Computed values

[hybrid DFT (HSE06)] intermetallic RuPt₁₄Pd (P4/mmm, tetragonal), neutral Ru antisite on the Pt site (Ru_Pt) (site 2 of 5), 32-atom host supercell, chemical potentials taken from the elemental phases (remark: doubtful: it includes the strain energy of another functional's geometry): formation energy = 0.60 eV
[DFT (r2SCAN)] hafnium nitride (Hf₆N₅) (C2/m, monoclinic), neutral H interstitial (Hᵢ), supercell of 33 atoms, under nitrogen-rich conditions: formation energy = -0.19 eV
[DFT (LDA)] zirconium bismuth antimonide (Zr₆BiSb) (Pm3̄, cubic), neutral interstitial Bi (Biᵢ), 32-atom host supercell, chemical potentials taken from the elemental phases (remark: doubtful: it includes the strain energy of another functional's geometry): formation energy = 1.17 eV
[hybrid DFT (HSE06)] TiGeO₄ (Cm, monoclinic), neutral O vacancy defect (Vac_O) (site 7 of 8), 36-atom host supercell, chemical potentials taken from the elemental phases (remark: doubtful: it includes the strain energy of another functional's geometry): formation energy = 3.92 eV
[DFT (r2SCAN)] Ag7Cu (I4/mmm), neutral Cu vacancy, 32-atom cell, Ag-rich: formation energy = 0.80 eV
[rVV10] titanium tungsten molybdenum telluride (Ti₂WMoTe₈) (Pmm2, orthorhombic), neutral Li interstitial (Liᵢ), 24-atom host supercell, chemical potentials taken from the elemental phases: formation energy = -1.15 eV
[hybrid DFT (HSE06)] strontium zirconium iron oxide (Sr₃ZrFe₂O₉) (P3̄m1, trigonal), neutral O vacancy defect (Vac_O) (next to 1 Fe and 1 Zr), 45-atom host supercell, chemical potentials taken from the elemental phases (remark: doubtful: it includes the strain energy of another functional's geometry): formation energy = 0.13 eV
[vdW-DF2] SrLa2Ag2Al7 (C2/m), neutral La-on-Ag antisite, 36-atom cell, from the pure elements (remark: doubtful: it includes the strain energy of another functional's geometry): formation energy = 2.30 eV